Task: estimate the r2SCAN+rVV10 result for the etch step (*Si)3Si(CH3) + H2O(g) + H2O(g) → (*Si)3Si(OH) + CH4(g) + H2O(g) (H2O replacing CH3, with a second H2O as the proton's relay) on CH3/Si(111) at 1 ML coverage (one CH3 on every topmost Si) (supercell cross-section 1.15 nm²) (remark: its k-points omit Γ, so the gap may be too wide).
Answer: lowest unoccupied level of the slab (after the step, with any gaseous product gone, relative to vacuum) -2.77 eV